Calculated properties

Q: What does r²SCAN ΔSCF on r²SCAN+rVV10 geometries give for a Si atom (in C6H16NSi; bonded to 2 H and N, and to O of the surface) of reacted SiH3(NiPr2) (split into C6H16NSi (on Hf and O) and H (on Hf)) on clean (001)-oriented monoclinic HfO2 surface (adsorbate coverage of 0.95 per nm²) (remark: its lab check passed, but had no case like this; the surface is metastable, as it has a lower form; other products may be lower)?
A: The Si 2p3/2 core-level binding energy (CLBE, from the surface's pre-adsorption vacuum level, aligned to one measured peak) is 107.17 eV.

Q: What does r²SCAN ΔSCF on r²SCAN+rVV10 geometries give for a surface Si atom (bonded to 3 Si, and to O of the adsorbate; level with the adsorbate-free surface's top heavy atom) beside reacted CF3COOH (turned into C2H2F3O2 (with H from the slab, on Si)) on Si(111), with one H on each top Si atom (coverage 0.87 per nm²) (remark: other products may be lower)?
A: The Si 2p3/2 core-level binding energy (CLBE, from the surface's pre-adsorption vacuum level, aligned to one measured peak) is 104.88 eV, the Si 2p3/2 chemical shift referenced to the substrate's own Si 2p3/2 line is 0.88 eV, the initial-state Si 2p3/2 chemical shift referenced to the substrate signal is 0.55 eV and the screening component of the substrate-referenced silicon 2p3/2 binding-energy shift is 0.33 eV.

Task: estimate the PBEsol ΔSCF on r²SCAN+rVV10 geometries result for a Si atom (in Cl3Si; bonded to 3 Cl, and to O of the surface) of reacted SiHCl3 (split into Cl3HOSi (with OH from the slab, with no bond to the surface) and H (on Ge)) on Ge(100)-(2×1), with one OH and one H on each dimer, and every OH on the same side of the row (coverage 0.78 per nm²) (remark: its lab check passed, but had no case like this; other products may be lower).
Answer: Si 2p3/2 core-level binding energy (CLBE, from the surface's pre-adsorption vacuum level, aligned to one measured peak) 108.05 eV

Task: estimate the PBEsol ΔSCF on r²SCAN+rVV10 geometries result for a Si atom (bonded to 3 H and N, and to 2 Mo of the surface) of intact adsorbed SiH3(NEt2) on Mo(110) (clean surface) (adsorbate coverage of 0.89 per nm²) (remark: its lab check passed, but had no case like this; at best metastable, as a reacted form is lower).
Answer: binding energy of the Si 2p3/2 photoemission line (zero at the Fermi level, calibrated using one measured line) 100.32 eV

Q: What does r²SCAN ΔSCF on r²SCAN+rVV10 geometries give for a Si atom (bonded to 2 N and 2 C) of intact adsorbed SiMe2(NMe2)2 on α-cristobalite SiO2(101) surface with 4.9 F atoms per nm² (adsorbate coverage of 0.61 per nm²) (remark: its lab check passed, but had no case like this)?
A: The Si 2p3/2 core-level binding energy (CLBE, from the surface's pre-adsorption vacuum level, aligned to one measured peak) is 107.33 eV, the Si 2p3/2 chemical shift referenced to the substrate's own Si 2p3/2 line is -2.45 eV, the initial-state Si 2p3/2 chemical shift referenced to the substrate signal is -1.88 eV and the screening component of the substrate-referenced silicon 2p3/2 binding-energy shift is -0.57 eV.

Task: estimate the PBEsol ΔSCF on r²SCAN+rVV10 geometries result for a Si atom (in Cl5Si2; bonded to 2 Cl and Si, and to O of the surface) of the adsorbed product of the step O-H* + Si2Cl6 → O-Si(SiCl3)Cl2* + HCl (SiCl3 = trichlorosilyl) on hydroxylated rutile SnO2(110), with 4.7 terminal OH and 4.7 bridging OH per nm² (coverage 0.78 per nm²) (remark: its lab check passed, but had no case like this; the product may have lower forms).
Answer: Si 2p3/2 core-level binding energy (CLBE, from the surface's pre-adsorption vacuum level, aligned to one measured peak) 107.22 eV

Q: What does HSE06 ΔSCF on r²SCAN+rVV10 geometries give for a surface Si atom (bonded to 3 N, and to C of the adsorbate; 0.3 Å above the adsorbate-free surface's top heavy atom) beside reacted aniline (split into C6H6N (on Si) and H (on N)) on bare (10-10) face of beta-Si3N4 (adsorbate coverage of 0.76 per nm²) (remark: its lab check passed, but had no case like this; other products may be lower)?
A: The Si 2p3/2 core-level binding energy (CLBE, from the surface's pre-adsorption vacuum level, aligned to one measured peak) is 108.01 eV and the Si 2p3/2 chemical shift referenced to the substrate's own Si 2p3/2 line is 0.58 eV.

Q: What does HSE06 ΔSCF on r²SCAN+rVV10 geometries give for a Si atom (in ClH2Si; bonded to 2 H and Cl, and to O of the surface) of reacted SiH2Cl2 (split into ClH2Si (on O and Ti) and Cl (on Ti)) on bare anatase TiO2(101) (coverage 0.86 per nm²) (remark: its lab check passed, but had no case like this; other products may be lower)?
A: The Si 2p3/2 core-level binding energy (CLBE, from the surface's pre-adsorption vacuum level, aligned to one measured peak) is 107.36 eV.

Task: estimate the HSE06 ΔSCF on r²SCAN+rVV10 geometries result for a Si atom (in C3H9Si; bonded to 3 C, and to O of the surface) of reacted SiMe3Cl (split into C3H9Si (on O) and Cl (on Zr)) on clean (001)-oriented monoclinic ZrO2 surface (adsorbate coverage of 0.93 per nm²) (remark: its lab check passed, but had no case like this; the surface is metastable, as it has a lower form; other products may be lower).
Answer: Si 2p3/2 core-level binding energy (CLBE, from the surface's pre-adsorption vacuum level, aligned to one measured peak) 106.06 eV

Task: estimate the HSE06 ΔSCF on r²SCAN+rVV10 geometries result for a surface Si atom (bonded to 2 Si and Ge, and to Si of the adsorbate; 0.5 Å below the adsorbate-free surface's top heavy atom) beside reacted Si2H6 (split into SiH3 (on Si) and SiH3 (on Ge)) on pristine Si0.5Ge0.5(100) with buckled dimers in a p(2×2) arrangement (adsorbate coverage of 0.82 per nm²) (remark: its lab check passed, but had no case like this; one random arrangement of the alloy; other products may be lower).
Answer: Si 2p3/2 core-level binding energy (CLBE, from the surface's pre-adsorption vacuum level, aligned to one measured peak) 104.12 eV and Si 2p3/2 chemical shift referenced to the substrate's own Si 2p3/2 line -0.11 eV

Q: What does PBEsol ΔSCF on r²SCAN+rVV10 geometries give for a Si atom (bonded to 3 H and N) of intact adsorbed trisilylamine on hydroxylated wurtzite ZnO(0001) (5.6 bridging OH/nm²) (adsorbate coverage of 0.92 per nm²) (remark: its lab check passed, but had no case like this; the slab has an unscreened polarization field; the slab's own field lowers the top's lines by roughly 0.2 eV against the substrate's; at best metastable, as a reacted form is lower; a bond of the surface opens)?
A: The Si 2p3/2 core-level binding energy (CLBE, from the surface's pre-adsorption vacuum level, aligned to one measured peak) is 104.11 eV.

Q: What does PBEsol ΔSCF on r²SCAN+rVV10 geometries give for a Si atom (in Cl5Si2; bonded to 2 Cl and Si, and to O of the surface) of the adsorbed product of the step O-H* + Si2Cl6 → O-Si(SiCl3)Cl2* + HCl (SiCl3 = trichlorosilyl) on hydroxyl-terminated hexagonal La2O3(0001) with a surface OH density of 10.0 nm⁻² (adsorbate coverage of 0.83 per nm²) (remark: its lab check passed, but had no case like this; one of several forms of this termination; the surface is metastable, as it has a lower form; the product may have lower forms; a little less sure, as it converged slowly)?
A: The Si 2p3/2 core-level binding energy (CLBE, from the surface's pre-adsorption vacuum level, aligned to one measured peak) is 105.34 eV.

Task: estimate the PBEsol ΔSCF on r²SCAN+rVV10 geometries result for a surface Si atom (bonded to 4 Ni and Si, and to B of the adsorbate; 0.1 Å below the adsorbate-free surface's top heavy atom) beside intact adsorbed BH3 on bare Pnma-NiSi(010) (shortest cell edge along b) (adsorbate coverage of 0.89 per nm²) (remark: its lab check passed, but had no case like this; the thin slab distorts; the surface is metastable, as it has a lower form).
Answer: binding energy of the Si 2p3/2 photoemission line (zero at the Fermi level, calibrated using one measured line) 100.11 eV and Si 2p3/2 chemical shift referenced to the substrate's own Si 2p3/2 line 0.34 eV

Task: estimate the r²SCAN ΔSCF on r²SCAN+rVV10 geometries result for a Si atom (bonded to N and 3 C; one of 2 alike) of intact adsorbed SiMe3(NHSiMe3) on clean AlN(10-10) (adsorbate coverage of 0.59 per nm²) (remark: its lab check passed, but had no case like this; at best metastable, as a reacted form is lower).
Answer: Si 2p3/2 core-level binding energy (CLBE, from the surface's pre-adsorption vacuum level, aligned to one measured peak) 106.61 eV

Task: estimate the PBEsol ΔSCF on r²SCAN+rVV10 geometries result for a Si atom (bonded to N and 3 C) of intact adsorbed SiMe3(NMe2) on Ta(110) (clean surface) (adsorbate coverage of 0.81 per nm²) (remark: its lab check passed, but had no case like this).
Answer: binding energy of the Si 2p3/2 photoemission line (zero at the Fermi level, calibrated using one measured line) 101.27 eV